Simulation summary

## H-covered Si(110), reaction GeCl2(g) + H* → GeHCl2* (insertion in a surface bond) at a surface Si atom, 1.25 nm² cell
r2SCAN+rVV10 results
remark: not checked against measurements
activation barrier (from the adsorbed state): 1.25 eV
transition-state energy (relative to the separated reactants): 0.73 eV
reverse barrier: 1.67 eV
overall barrier (largest rise from any state to a later one): 1.25 eV

## bare Si(001)-2×1 surface, reaction SnH4(g) → SnH3* + H* (dissociative adsorption) at neighbouring atoms of two dimers in one row (bare Ge and bare Ge), cell cross-section 2.36 nm² parallel to the surface
RPBE//r2SCAN+rVV10 results
remark: r2SCAN+rVV10 missed its lab check on barriers; a barrierless path may exist; a state with two lone dangling bonds may have a lower, spin-polarized form
activation barrier (from the adsorbed state): 0.19 eV
transition-state energy (relative to the separated reactants): 0.18 eV
reverse barrier: 1.13 eV

## methylated amorphous SiO2 as a model for SiOCH, with 2.8 Si–CH3 nm⁻² and 1.4 OH nm⁻², reaction O-H* + AlHMe2 → O-AlHMe* + CH4 (AlHMe2 = hydridodimethylaluminium), cell footprint 1.45 nm²
r2SCAN+rVV10 results
remark: this method missed its lab check on barriers; one patch of a glass that a learned potential made; the slab may have a lower form
activation barrier (from the adsorbed state): 0.53 eV
transition-state energy (relative to the separated reactants): -0.60 eV

## non-crystalline Si3N4 with 4.3 surface NH2 and 4.3 surface NH per square nanometer, reaction N-H* + ZrCp(NMe2)3 → N-Zr(C5H5)(NMe2)2* + HNMe2 (ZrCp(NMe2)3 = (cyclopentadienyl)tris(dimethylamido)zirconium), cell footprint 1.16 nm²
rev-vdW-DF2//r2SCAN+rVV10 results
remark: r2SCAN+rVV10 missed its lab check on barriers; its edge-sharing tetrahedra may be unusually reactive; one patch of a glass that a learned potential made; the slab has a lower form
activation barrier (from the adsorbed state): 0.55 eV
transition-state energy (relative to the separated reactants): -0.42 eV

## amorphous HfO2 film surface with an areal OH density of 6.7/nm², reaction OH* + BuNH2 → C4H10N* + H2O (BuNH2 = butylamine), cell footprint 1.19 nm²
ωB97M-V//r2SCAN+rVV10 results
remark: r2SCAN+rVV10 missed its lab check on barriers; one patch of a glass that a learned potential made
activation barrier (from the adsorbed state): 1.41 eV
transition-state energy (relative to the separated reactants): -0.16 eV

## Si(001)-2×1 with H background coverage around the reaction site and one Sn surface atom at the nearest like site not bonded to that site, reaction SiHCl3(g) → SiHCl2* + Cl* (dissociative adsorption) at the two atoms of one dimer (bare Si and bare Si), cell cross-section 2.36 nm² parallel to the surface
RPBE//r2SCAN+rVV10 results
remark: r2SCAN+rVV10 missed its lab check on barriers
activation barrier (from the adsorbed state): 0.30 eV
transition-state energy (relative to the separated reactants): 0.45 eV
reverse barrier: 2.02 eV
overall barrier (largest rise from any state to a later one): 0.45 eV

## bare TiN(100) surface, reaction [C5H7O2]* + Ru(dmbd)(CO)3 → [C5H7O2]Ru(dmbd)(CO)2* + CO (Ru(dmbd)(CO)3 = tricarbonyl(2,3-dimethylbutadiene)ruthenium) at a full inhibitor layer of acetylacetone (enol) (bound by Hacac → C5H7O2* + ½ H2; 3.4 per nm²), cell footprint 1.78 nm²
rev-vdW-DF2//r2SCAN+rVV10 results
remark: not checked against measurements; from a constrained structure, not a true saddle; its electronic state is in doubt
activation barrier (from the adsorbed state): 5.61 eV

## H/GaN(0001), with the reaction site excluded from the H coverage, reaction SiH2(g) + NH2* → NH(SiH3)* (insertion in a surface bond) at a surface Ga atom, H on 3 of every 4 surface atoms, including a neighbouring Ga, 1.05 nm² slab cell
r2SCAN+rVV10 results
remark: not checked against measurements; a higher saddle may lie on the way; the surface rearranged as it relaxed
activation barrier (from the adsorbed state): 3.28 eV
reverse barrier: 2.65 eV

## 4H-SiC(0001) surface with each topmost Si atom capped by one OH, etch step (*C)3Si(OH) + H2O(g) + H2O(g) → (*C)2Si(OH)2 + *CH + H2O(g) (H2O breaking the Si-C back bond, with a second H2O as the proton's relay), computational cell spanning 0.98 nm² in the surface plane
HSE06-D3(BJ)//r2SCAN+rVV10 results
remark: r2SCAN+rVV10 missed its lab check on barriers; a higher saddle may lie on the way; on the hexagonally stacked one of this polytype's two terraces; the saddle covers only a later part of the step
activation barrier (from the adsorbed state): 4.86 eV
transition-state energy (relative to the separated reactants): 3.88 eV

## amorphous Al2O3 film surface with an areal OH density of 7.2/nm², reaction OH* + aniline → NHPh* + H2O, cell footprint 1.11 nm²
ωB97M-V//r2SCAN+rVV10 results
remark: r2SCAN+rVV10 missed its lab check on barriers; one patch of a glass that a learned potential made; the slab has a lower form
activation barrier (from the adsorbed state): 1.75 eV
transition-state energy (relative to the separated reactants): 0.20 eV

## Ge(111), with one H on each top Ge atom, etch step (*Ge)3GeH + HBr(g) → (*Ge)3GeBr + H2(g) (HBr replacing H), 1.25 nm² cell
RPBE//r2SCAN+rVV10 results
remark: r2SCAN+rVV10 missed its lab check on barriers
activation barrier (from the adsorbed state): 1.17 eV
transition-state energy (relative to the separated reactants): 1.23 eV
reverse barrier (from the adsorbed products): 1.93 eV
overall barrier (largest rise from any state to a later one, desorption included): 1.23 eV

## amorphous Si2N2O with 1.7 NH2, 3.4 OH and 3.4 NH per nm², etch step (*NH)2(*O)SiF + H2O(g) → (*NH)(*O)SiF(OH) + *NH2 (H2O breaking the Si-N back bond), at the Si that starts bonded to F at 1.59, O at 1.64, N at 1.69 and N at 1.71 Å, whose 1.71 Å bond breaks, 1.18 nm² cell
HSE06-D3(BJ)//r2SCAN+rVV10 results
remark: r2SCAN+rVV10 missed its lab check on barriers; its edge-sharing tetrahedra may be unusually reactive; one patch of a glass that a learned potential made; one site of one small amorphous model; the surface is metastable, as it has a lower form
activation barrier (from the adsorbed state): 1.45 eV
transition-state energy (relative to the separated reactants): 0.92 eV
reverse barrier: 1.83 eV